Calculated properties

## Ga1 Sn1 (space group P6<sub>3</sub>/mmc, #194)
PET-MAD-S 1.6 (machine-learned potential) results
remark: without LO-TO splitting
ω<sub>max</sub>(Γ): 159 cm-1

## CuCo2Ni (space group Pmm2)
PET-OMat-S (machine-learned potential) results
remark: without LO-TO splitting
ω<sub>max</sub>(Γ): 284 cm-1